Compound, System, Functional, Remark, Result
a Ge dangling bond (backed by two Si and one Ge) near the interface of SiO2 on relaxed Si0.25Ge0.75(001), "0.9 Å into the Si0.25Ge0.75 from interface 1, total charge 0, reaction: Ge-H + H′2 → Ge-H′ + HH′", r2SCAN+rVV10 + transition-state theory with a kT/h prefactor, one path at one site in one model; the same calculation in HSE06 missed its lab check, log₁₀ of the forward reaction rate (s⁻¹) including zero-point energy at 125 °C -24.2; log₁₀ of the forward reaction rate (s⁻¹) including zero-point energy at 400 °C -8.8
"Ge-centred dangling bond with O₂Ge back-bonds near the interface of GeO₂ on Ge(001), model #2", "1.1 Å into the amorphous GeO2 from interface 1, total charge 0, reaction: Ge-H + HF → Ge-F + H2", r2SCAN+rVV10 + transition-state theory with a kT/h prefactor, one path at one site in one model; not checked against measurements, "log₁₀ of the forward reaction rate (s⁻¹) including zero-point energy at 125 °C -5.3; log₁₀ of the forward reaction rate (s⁻¹) including zero-point energy at 400 °C 2.4; log10 k_r (s⁻¹, ZPE-corrected, T = 125 °C) -2.2; log10 k_r (s⁻¹, ZPE-corrected, T = 400 °C) 4.2"